Computed values

| crystal | space group | method | result |
|---|---|---|---|
| C12H12Cl3NO2 | #2 | r²SCAN+rVV10 | NN C–H separation 1.08 angstrom; NN C–O separation 1.21 angstrom; C–C nearest-neighbor distance 1.34 angstrom; NN C–N separation 1.35 angstrom; NN C–Cl separation 1.70 angstrom |
| Ca2TiO4 | #70 | DFT (r2SCAN) | NN Ti–O separation 1.82 angstrom; NN Ca–O separation 2.30 angstrom |
| C8H10N14O4 | #2 | r²SCAN+rVV10 | NN H–N separation 1.02 angstrom; NN C–H separation 1.08 angstrom; NN O–N separation 1.23 angstrom; NN C–N separation 1.31 angstrom |
| Na3Y2ScTe6 | #12 | r²SCAN+rVV10 | NN Sc–Te separation 2.97 angstrom; NN Y–Te separation 3.07 angstrom; NN Na–Te separation 3.17 angstrom |
| CoPt2S4 | #74 | DFT (r2SCAN) | NN Co–S separation 2.26 angstrom; NN Pt–S separation 2.31 angstrom |
| Sr2Ni3PtSn4 | #115 | DFT (r2SCAN) | NN Ni–Sn separation 2.58 angstrom; NN Pt–Sn separation 2.63 angstrom; NN Sr–Sn separation 3.41 angstrom |
| ordered Ba0.875Ca0.125 | #225 | DFT (r2SCAN) | Ba–Ba nearest-neighbor distance 4.48 angstrom; NN Ba–Ca separation 4.48 angstrom |
| Rb2LiRhF6 | #225 | DFT (r2SCAN) | NN Rh–F separation 2.00 angstrom; NN Li–F separation 2.11 angstrom; NN Rb–F separation 2.91 angstrom |
| Li4NiHgSn2 | P-4m2 | DFT (r2SCAN) | NN Li–Sn separation 2.65 angstrom; NN Ni–Sn separation 2.65 angstrom; Li–Li nearest-neighbor distance 2.71 angstrom; NN Li–Hg separation 2.86 angstrom |
| ordered VGa0.75Al0.25 | #6 | DFT (r2SCAN) | NN V–Ga separation 2.57 angstrom; V–V nearest-neighbor distance 2.57 angstrom; NN V–Al separation 2.59 angstrom |
| LiPrSn | P63mc | DFT (r2SCAN) | NN Li–Sn separation 2.76 angstrom; NN Li–Pr separation 3.24 angstrom |
| BaTiF5 | #15 | r²SCAN+U | NN Ti–F separation 1.89 angstrom; NN Ba–F separation 2.59 angstrom |
| Sr2CuPtO6 | #87 | r²SCAN+U | NN Cu–O separation 1.95 angstrom; NN Pt–O separation 1.95 angstrom; NN Sr–O separation 2.58 angstrom |
| C5H6O4S3 | #15 | r²SCAN+rVV10 | NN H–O separation 1.01 angstrom; NN C–H separation 1.09 angstrom; NN C–O separation 1.22 angstrom; NN C–S separation 1.64 angstrom |
| RbPdP | #12 | r²SCAN+rVV10 | NN Pd–P separation 2.30 angstrom; NN Rb–Pd separation 3.44 angstrom |
| ordered Ta0.5Nb0.5PdB | #38 | DFT (r2SCAN) | B–B nearest-neighbor distance 1.78 angstrom; NN Pd–B separation 2.35 angstrom; NN Nb–B separation 2.41 angstrom; NN Ta–B separation 2.41 angstrom |
| TbAl2 (terbium dialuminide) | #227 | DFT (r2SCAN) | Al–Al nearest-neighbor distance 2.78 angstrom; NN Tb–Al separation 3.26 angstrom |
| Rb2PdI3Br | Amm2 | r²SCAN+rVV10 | NN Pd–Br separation 2.50 angstrom; NN Pd–I separation 2.61 angstrom; NN Rb–Br separation 3.46 angstrom |
| ZnTeF6 | #148 | DFT (r2SCAN) | NN Zn–F separation 2.02 angstrom; NN Te–F separation 2.08 angstrom |
| Ca2AgMnCl8 | P2/m | r²SCAN+U+rVV10 | NN Mn–Cl separation 2.50 angstrom; NN Ag–Cl separation 2.54 angstrom; NN Ca–Cl separation 2.69 angstrom |
| K3YSc2Se6 | #12 | r²SCAN+rVV10 | NN Sc–Se separation 2.75 angstrom; NN Y–Se separation 2.85 angstrom; NN K–Se separation 3.19 angstrom |
| Cu6Zn8Si | R-3 | DFT (r2SCAN) | NN Cu–Si separation 2.37 angstrom; NN Cu–Zn separation 2.44 angstrom |
| CsAlP2S7 | C2 | r²SCAN+rVV10 | NN P–S separation 2.02 angstrom; NN Al–S separation 2.41 angstrom; NN Cs–S separation 3.51 angstrom |
| ZrMnCu4 | #216 | DFT (r2SCAN) | Cu–Cu nearest-neighbor distance 2.44 angstrom; NN Mn–Cu separation 2.87 angstrom; NN Zr–Cu separation 2.87 angstrom |